Q: What does r²SCAN give for Mo2STe3 (space group P-3m1) (remark: doubtful: it includes the strain energy of another functional's geometry)?
A: The E_form is -0.42 eV atom⁻¹.

Q: What does HSE06 give for Cu2 S1 Te3 Tl2 (space group No. 5)?
A: The E_form is -0.24 eV atom⁻¹.

Task: estimate the LDA result for Sb₂Te₃ (antimony tritelluride) (space group No. 11).
Answer: E_form -0.06 eV atom⁻¹
Experimentally, Sb2Te3 (rhombohedral, R-3m) has a formation enthalpy of -56.5 kJ/mol (298 K).

Task: estimate the PET-OMat-S (machine-learned potential) result for Al1 As1 P1 Sc1 (space group No. 8).
Answer: E_form -0.68 eV atom⁻¹

Q: What does LDA give for Cd1 Mg1 O4 Zn2 (space group No. 25) (remark: doubtful: it includes the strain energy of another functional's geometry)?
A: The E_form is -1.85 eV atom⁻¹.

Q: What does rVV10 give for In1 La2 Sb1 Te6 (space group No. 8)?
A: The E_form is -0.78 eV atom⁻¹.

Q: What does MACE-MPA-0 (machine-learned potential) give for La2 Mg1 O6 Zr1 (space group No. 12)?
A: The E_form is -3.43 eV atom⁻¹.

Q: What does LDA give for F1 O2 Pd1 (space group No. 20) (remark: doubtful: it includes the strain energy of another functional's geometry)?
A: The E_form is -0.73 eV atom⁻¹.

Q: What does r²SCAN give for Bi1 La1 O2 Se1 (space group No. 107)?
A: The E_form is -2.22 eV atom⁻¹.

Task: estimate the optPBE-vdW result for Cr1 Ta1 W2 (space group No. 44).
Answer: E_form 0.01 eV atom⁻¹

Q: What does SCAN give for LaZn2Ge2 (space group C2/m) (remark: doubtful: it includes the strain energy of another functional's geometry)?
A: The E_form is -0.53 eV atom⁻¹.

Task: estimate the LDA result for Si1 Zn3 (space group No. 65).
Answer: E_form 0.16 eV atom⁻¹

Q: What does SevenNet-0 (machine-learned potential) give for ZrTi5 (space group Cmmm) (remark: doubtful: it relaxed to a cell whose proportions differ from the given one's by over 8%)?
A: The E_form is 0.01 eV atom⁻¹.

Q: What does LDA give for Ge1 K1 P1 (space group No. 156)?
A: The E_form is -0.33 eV atom⁻¹.

Q: What does SCAN give for Ca3 Ge1 O1 (space group No. 74) (remark: doubtful: it includes the strain energy of another functional's geometry)?
A: The E_form is -1.74 eV atom⁻¹.

Q: What does LDA give for Cu2CoSnS4 (space group I-42m) (remark: not the ground state; doubtful: it includes the strain energy of another functional's geometry)?
A: The E_form is -0.34 eV atom⁻¹.

Q: What does HSE06 give for Co1 O2 Sr1 (space group No. 152)?
A: The E_form is -2.13 eV atom⁻¹.

Q: What does r²SCAN give for Sn3CSi (space group R3m)?
A: The E_form is 0.58 eV atom⁻¹.

Task: estimate the MACE-MPA-0 (machine-learned potential) result for α-PbO2-type stannic oxide (space group No. 60).
Answer: E_form -1.81 eV atom⁻¹
Experiment gives SnO2 (tetragonal, P42/mnm) a formation enthalpy of -580.7 kJ/mol (298 K).

Task: estimate the HSE06 result for B2 In5 Sb7 (space group No. 119) (remark: doubtful: it includes the strain energy of another functional's geometry).
Answer: E_form 0.16 eV atom⁻¹

Task: estimate the PBEsol result for S2 Se1 Sr6 Te3 (space group No. 5).
Answer: E_form -1.91 eV atom⁻¹

Task: estimate the PET-OMAD-S (machine-learned potential) result for Ag4 Ba3 Se6 Sr1 (space group No. 8).
Answer: E_form -1.19 eV atom⁻¹

Task: estimate the LDA result for N4 Y1 Zr3 (space group No. 221).
Answer: E_form -2.15 eV atom⁻¹

Task: estimate the PET-OMat-S (machine-learned potential) result for Mo5 W1 (space group No. 65).
Answer: E_form 0.00 eV atom⁻¹

Q: What does r²SCAN give for Cd3 Mg2 S6 Zn1 (space group No. 21)?
A: The E_form is -1.13 eV atom⁻¹.

Task: estimate the RPA@r2SCAN result for Ba1 K1 Sb1 (space group No. 216).
Answer: E_form -0.92 eV atom⁻¹

Task: estimate the PET-MAD-S 1.6 (machine-learned potential) result for SnSi4Ge5 (space group R3m).
Answer: E_form 0.05 eV atom⁻¹

Q: What does PET-OMat-S (machine-learned potential) give for Ge1 Mo2 Sb2 Si1 (space group No. 115)?
A: The E_form is -0.05 eV atom⁻¹.

Task: estimate the r2SCAN+rVV10 result for Hf1 Mg1 Ni1 Pd1 (space group No. 35).
Answer: E_form -0.48 eV atom⁻¹

Task: estimate the HSE06 result for Al5 As3 O3 (space group No. 25).
Answer: E_form -1.47 eV atom⁻¹

Q: What does r²SCAN give for C3 Ca2 Sc1 (space group No. 71)?
A: The E_form is 0.07 eV atom⁻¹.

Q: What does HSE06 give for Pb2 S1 Se1 Te2 Zn2 (space group No. 6)?
A: The E_form is -0.50 eV atom⁻¹.